Simulation summary

When an In3PAsSb(010) slab (space group Cm, #8) (6.5 Å film) is calculated with PW91, the E_vac − E_CBM is 4.40 eV.

We ran PBE on InGa2N3 (space group Cm) and found that its density is 6.262 g/cm³, its average nearest-neighbor distance is 2.001 Å, its lattice constant a is 12.35 Å, its b-axis lattice constant is 3.326 Å, its c lattice constant is 7.924 Å and its conventional unit-cell parameter β is 105.0 deg.

We ran PET-OMat-S (machine-learned potential) on ZrTiGeSi3 (space group C2, #5) and found that its V/N is 16.0 A^3/atom.

We ran PBEsol on a neutral V_{O} center (4-fold site) in fergusonite YNbO4 (24-atom cell, from the pure elements) and found that its formation energy is 5.82 eV.

When a sheet of NbS2 (space group R-3m) (3 layers) is calculated with LDA+SOC, the electronic DOS in a window of about ±0.2 eV centered on the Fermi energy is 0.575 states/eV per atom.

When a Ga_{Al} center in MoRu2Al (space group Fm-3m, #225) (1 in 8) is calculated with AM05, the electronic DOS in a window of about ±0.4 eV centered on the Fermi energy is 0.763 states/eV per atom.

When Ga3AlN2As2 (space group Cmm2, #35) is calculated with revPBE+D3(BJ) (remark: doubtful), the electronic DOS in a window of about ±0.4 eV centered on the Fermi energy is 0.107 states/eV per atom.

When an atomically thin sheet of ScSbSeTe2 (space group R3m, #160) (1 layer) is calculated with rev-vdW-DF2 (remark: doubtful), the IP is 5.84 eV.